{"compound": "(11-20)-oriented GaAlP₂ surface", "space_group": "R3m", "system": "7.8 Å thick", "method": "GGA-PBEsol", "conduction band minimum below the vacuum level [eV]": 4.32}